Within hybrid DFT (HSE06), Hf$_2$MoRu in P4/mmm, tetragonal is found to have a density of states within about 0.2 eV of the Fermi level of 0.704 states/eV per atom and a mean Fermi velocity of 5.950 10⁵ m/s.

Within MGGAC, the (110) surface of Ca$_2$YAg in P4mm, tetragonal (thickness t = 10.3 Å) is found to have a calculated band gap of 0.0 eV.

The (110) surface of ScZrRh$_2$ in Fm$\bar{3}$m, cubic (thickness t = 4.6 Å) was studied in DFT (PBEsol) (remark: doubtful), where its work function equals 3.8 eV.

Within DFT (PBEsol), Ga$_2$GeSe in I$\bar{4}$2d, tetragonal is found to have a volume of 24 Å³ per atom.

Within DFT (PBEsol), the (11$\bar{2}$0) surface of BaPdNiZn in R3m, rhombohedral (thickness t = 6.5 Å) is found to have a surface energy of 1.0 J/m².

Within DFT (r2SCAN), Fe4PtPd3 in Cmmm is found to have a lattice constant a of 5.435 Å, a lattice constant b of 7.445 Å and a lattice constant c of 5.437 Å.

Within DFT (r2SCAN), the (110) surface of SrMg$_3$La$_2$ in P4/mmm, tetragonal (thickness t = 11.3 Å) is found to have a work function of 3.0 eV.

Ag$_2$HgSnOTe$_3$ in Cm, monoclinic was studied in DFT (r2SCAN), where its lattice constant a equals 8.472 Å, its lattice constant b equals 8.808 Å, its lattice constant c equals 7.444 Å, its density equals 6.809 g/cm³, its mean distance to the nearest neighbour equals 2.436 Å and its mean distance from O to its 4 nearest neighbours equals 2.281 Å.

The (110) surface of MoRh$_4$Pt$_4$ in I4/mmm, tetragonal (thickness t = 11.5 Å) was studied in DFT (PBEsol), where its density of states within about 0.2 eV of the Fermi level equals 1.052 states/eV per atom.

Within PET-MAD-S 1.6 (machine-learned potential), Al$_2$B$_2$PAs$_3$ in P1, triclinic is found to have a volume of 18 Å³ per atom.

Sodium on a lattice site (12-fold site) in elemental chromium in Pm$\bar{3}$n, cubic (1/32 substitution) was studied in N12 (remark: doubtful: it includes the strain energy of another functional's geometry), where its substitution energy equals 5.0 eV.

Selenium replacing bromine in RbZn$_2$BO$_3$Br$_2$ in R32, rhombohedral (1/8 substitution) was studied in DFT (r2SCAN), where its net spin moment of the cell equals 1 μB and its largest spin moment on one atom equals 0.526 μB.